Computed values

We ran r²SCAN on an O atom (bonded to 2 In, 1 Ga and 1 Zn at 1.87 to 2.34 Å) in non-crystalline InGaZnO4 formed by cooling at 3 kelvin per picosecond (defect-free quenched configuration #8) (remark: such values missed their lab check; a learned potential made the glass) and found that its quadrupole coupling C_Q of ¹⁷O is 2.30 MHz and its field-gradient asymmetry η is 0.82.